Simulation summary

At the ωB97M-V//ωB97X-D3(BJ) level, the gas-phase dissociative electron attachment e⁻ + Si(OEt)2 → Si(OEt)⁻ + OEt (remark: not checked against measurements; a structure keeps a stray imaginary mode) shows a thermochemical onset at 0 K of 4.42 eV. According to ωB97M-V//ωB97X-D3(BJ), the gas-phase ion-pair formation e⁻ + CoCp(CNMe) → CoCp⁺ + CNMe⁻ (as loosely held pieces) + e⁻ (CNMe: methyl isocyanide) (remark: not checked against measurements) has a thermochemical onset at 0 K of 8.81 eV. At the HSE06 on r2SCAN geometries level, a Zn atom (bonded to 4 O; 2.42 Å from the defect) at interstitial H (charge -1; as H on metal; nearest metals Zn at 1.6 Å, In at 1.9 Å, Zn at 2.4 Å, Zn at 2.7 Å and In at 2.8 Å) in amorphous In-Zn oxide (In:Zn = 1:1) (remark: such values missed their lab check; a learned potential made the glass; usually not the lowest form at this charge) shows a ⁶⁷Zn quadrupolar coupling constant C_Q of 27.2 MHz. According to r2SCAN-D4//ωB97X-D3(BJ), the reaction CH₂OH(g) + e⁻ → HOCH⁺(g) + H(g) + 2e⁻ (parent molecule: hydroxymethyl radical) (remark: not checked against measurements) has a thermochemical onset at 0 K of 12.36 eV.